Computed values

Q: What does revTPSS give for Nb4Co4SiGe3 (P-43m)?
A: The alloy formation enthalpy from the F-43m parent compounds NbCoGe and NbCoSi is 0.337 meV per atom.